* SiH<sub>3</sub>CH<sub>3</sub>* → SiH<sub>2</sub>CH<sub>3</sub>* + H* step on Si-terminated CoSi<sub>2</sub>(111) at an N,N'-diisopropylacetamidinate (iPr-amd) precoverage of 1.3 nm⁻², 1.49 nm² cell, iPr-amd: N,N'-diisopropylacetamidinate: harmonic transition-state theory on optB88-vdW//rev-vdW-DF2 (remark: the same calculation in rev-vdW-DF2 missed its lab check on clean surfaces' barriers) log10 k<sub>fwd</sub> (s⁻¹) at 200 °C 2.6, log10 k<sub>fwd</sub> (s⁻¹) at 300 °C 4.0, log10 k<sub>fwd</sub> (s⁻¹) at 400 °C 5.1, log10 k<sub>b</sub> (s⁻¹ per site, unit coverages) at 300 °C 1.5, log10 of the reactive sticking coefficient at 300 °C, neglecting site blocking by the layer -7.5
* adsorbed Pd2 cluster on the basal plane of monolayer 1T-SnS<sub>2</sub>, lowest-energy structure found, unreacted with the surface: r²SCAN+rVV10 (remark: this method missed its lab check; rests on an intact structure that is metastable against reacting with the surface; this method wrongly makes the bulk metal magnetic; the flat form isn't level) E<sub>form</sub> per atom (vs. bulk metal) 1.17 eV
* a-Ga-Zn-O (cation ratio Ga:Zn = 5:1), Ga atom (neighbours O at 1.78, 1.83, 1.87 and 1.91 Å; nearest metal Ga at 3.12 Å; 2.39 Å from the defect) at interstitial H (charge +1; as a hydroxyl; nearest metals Ga at 2.4 Å, Ga at 2.5 Å, Ga at 2.5 Å, Zn at 3.0 Å and Ga at 3.1 Å): LAK ΔSCF on r²SCAN geometries (remark: not checked against measurements; a learned potential made the glass; without the cell's charged background, about 0.2 eV higher per unit of positive charge) Ga 2p XPS binding energy shift vs. the mean over Ga atoms in the defect-free film 0.30 eV
* Si-Cl bond scission by HF in the halogen-etched Si model cluster Si(SiH<sub>3</sub>)<sub>3</sub>-Cl in water, etchant at 1 mol/L, no additional explicit waters, direct adduct-free path: DLPNO-CCSD(T)/CBS//B3LYP-D4 plus ωB97M-V/SMD solvation (remark: this method missed its lab check) ΔG<sub>RC</sub> relative to isolated reactants (T = 25 °C) 23.9 kJ mol⁻¹, activation free energy with respect to the isolated reactants at 25 °C (Si–Cl scission with Si–F formation and H transfer) 167.5 kJ mol⁻¹, ΔG<sub>PC</sub> relative to isolated reactants (T = 25 °C) 13.1 kJ mol⁻¹
* 2×1-reconstructed (100) face of germanium with one hydrogen atom chemisorbed on every dimer atom, band of the bend of GeH bonded to three Ge (6 modes per cell) at the reacting site before the step Ge-H* + MoO2Cl2 → Ge-MoO2Cl* + HCl, 1.3 nm² surface cell: r²SCAN+rVV10 (remark: not checked against measurements) IR intensity per cell with the field normal to the surface 0.9 km/mol
* indium gallium zinc oxide (InGaZnO<sub>4</sub>) [P2/m], Hf<sub>In</sub>–W<sub>In</sub> center, cation-ordered, two In sites, one 6-fold O-coordinated at a mean 2.19 Å, the other 6-fold O-coordinated at a mean 2.19 Å, total moment 1 μB (charge +3) and 2 μB (charge +2), metastable at charge +2: r2SCAN meta-GGA (remark: the pair isn't bound at some charges; from an extrapolated curve; such values missed their lab check) relaxation energy in charge state +2, from the equilibrium geometry of charge state +3 0.79 eV, Huang–Rhys factor in charge state +2, starting from the geometry of charge state +3 30
* substitutional N on an O site near the amorphous Al<sub>2</sub>O<sub>3</sub>/amorphous InGaZnO<sub>4</sub> interface, at a depth of 0.6 Å in amorphous InGaZnO<sub>4</sub> from interface 2, with 1 Al, 1 Ga and 1 In nearest neighbors: HSE06 hybrid DFT (remark: one site in one model; a metastable level; the glass itself may hold the carrier; includes a wider rearrangement of the stack; not converged with the cell's size; an unsure charge correction; this method missed its lab check) ε(+2/+1) − E<sub>VBM</sub>, a-Al<sub>2</sub>O<sub>3</sub> 0.65 eV, E<sub>CBM</sub>(a-Al<sub>2</sub>O<sub>3</sub>) − ε(+2/+1) 4.79 eV
* hafnium(IV) silicate (HfSiO<sub>4</sub>) [I4<sub>1</sub>/amd], Bi<sub>Hf</sub> center, net magnetization 0 μB (q = +1), 1 μB (q = 0): DD-r²SCAN (remark: such values missed their lab check) vertical emission energy for radiative capture of an electron by the defect in charge state +1 4.83 eV, vertical photoionization energy for electron emission from charge state 0 7.12 eV, vertical photoluminescence energy for hole capture at charge 0 1.47 eV, Franck-Condon photoionization energy for hole release from charge +1 3.75 eV
* H-covered Si(111), reaction Ga(CH3)3(g) + H* → Ga(CH3)2* + CH4(g) (exchange with a surface group; the two bonds swap partners) at a surface Si atom, 1.15 nm² cell: ωB97M-V//r²SCAN+rVV10 with a CCSD(T) cluster correction (remark: not checked against measurements) forward reaction barrier from the adsorbed state 1.37 eV, E<sub>TS</sub> relative to separated reactants 0.95 eV, reverse barrier from the adsorbed products 2.04 eV, E<sub>a</sub>,overall incl. desorption (largest energy increase from any state to a later one) 1.37 eV
* gas-phase ligand exchange Cu(acac)2 + SiH(CH3)3 → CuH(acac) + Si(CH3)3(OC(CH3)(CHC(CH3)(O))), acac: acetylacetonate: transition-state theory with Eckart tunneling on ωB97M-V//ωB97X-D3(BJ) (remark: not checked against measurements) log₁₀ of the second-order rate constant (cm³ molecule⁻¹ s⁻¹) in the infinite-pressure limit at 100 °C -27.9, log₁₀ of the second-order rate constant (cm³ molecule⁻¹ s⁻¹) in the infinite-pressure limit at 200 °C -25.2, log₁₀ of the second-order rate constant (cm³ molecule⁻¹ s⁻¹) in the infinite-pressure limit at 300 °C -23.5, log₁₀ of the second-order rate constant (cm³ molecule⁻¹ s⁻¹) in the infinite-pressure limit at 400 °C -22.3
* 4H-SiC(000-1)–H (one H per topmost C) after Br substitution at 12.2 sites per nm², reaction H(surface) + HBr(g) → Br(surface) + H2(g), 0.98 nm² supercell: HSE06//r²SCAN+rVV10 (remark: r2SCAN+rVV10 missed its lab check on metals; a rebuilt layer, which a real surface needn't reach; on the hexagonally stacked one of this polytype's two terraces) integral reaction energy at this coverage, averaged from zero coverage 1.65 eV, average ΔE of reaction over the coverage range from 9.2 per nm² to the present coverage 1.77 eV
* the reaction CH3OH* → CH3O* + H* on Ru(0001) precovered with 1.3 (Cp) per nm², 1.59 nm² cell: harmonic transition-state theory on optB88-vdW//rev-vdW-DF2 (remark: the same calculation in rev-vdW-DF2 missed its lab check on clean surfaces' barriers) log10 k<sub>fwd</sub> (s⁻¹) at 200 °C 8.0, log10 k<sub>fwd</sub> (s⁻¹) at 300 °C 8.9, log10 k<sub>fwd</sub> (s⁻¹) at 400 °C 9.5, log10 k<sub>b</sub> (s⁻¹ per site, unit coverages) at 300 °C 3.1
* amorphous Ga-Zn oxide (Ga:Zn = 2:1), Ga atom (with a share of the trapped electrons; neighbours O at 1.85, 2.00 and 2.00 Å; nearest metal Ga at 2.47 Å; 1.76 Å from the defect) at an O vacancy with one H 3.5 Å away (charge -1; as H on metal; the missing O was bonded to 2 Ga and 1 Zn; the metals nearest to the vacant site are Ga at 1.3 Å, Ga at 1.8 Å, Zn at 2.1 Å, Ga at 3.2 Å and Ga at 3.5 Å): r2SCAN meta-GGA (remark: a learned potential made the glass; metals trap two of the electrons) sphere-projected s population difference for the same atom (defective minus defect-free) 0.13
* CF3CHO adsorbed on Ir(111) precovered with 3.9 N per nm², 1.03 nm² cell: rev-vdW-DF2 minimum adsorbate–surface O–Ir distance 2.01 Å, minimum adsorbate–surface C–Ir distance 2.14 Å, d(O–C) in the adsorbate 1.38 Å, d(C–H) in the adsorbate 1.11 Å, length of the C–C bond in the adsorbed state 1.53 Å, maximum C-F bond length within the adsorbate 1.36 Å
* short-circuited Ni/PbZr<sub>0.5</sub>Ti<sub>0.5</sub>O<sub>3</sub>/Ni heterostructure (tetragonal P4mm film, all layers (001)-oriented), 17-cation-plane film ending in (Zr,Ti)O<sub>2</sub>, chemically ordered alloy, fcc Ni lattice-matched to the film, atomically abrupt single-domain model: LDA on r²SCAN+rVV10 geometries (remark: the same calculation in HSE06 missed its lab check; carriers spilled into the film in r2SCAN+rVV10, so barriers and fields reflect a pinned band edge, not the interface) electron barrier height for polarization directed away from the interface 1.21 eV, n-type SBH (polarization into the interface) -0.20 eV, hole injection barrier at the electrode from which the polarization points away 1.15 eV, p-type Schottky barrier with polarisation pointing towards the interface 2.57 eV
* near-interface V_Al in a pseudomorphic Al<sub>0.5</sub>Ga<sub>0.5</sub>N/GaN(0001) heterostructure, interface 2: N-polar GaN(000-1) in contact with Al<sub>0.5</sub>Ga<sub>0.5</sub>N, site 3.5 Å into Al<sub>0.5</sub>Ga<sub>0.5</sub>N with 4 N neighbours: HSE06 hybrid DFT (remark: one site in one model; a broken-symmetry spin state; this method missed its lab check) effective correlation energy U_eff at charge state 0 0.69 eV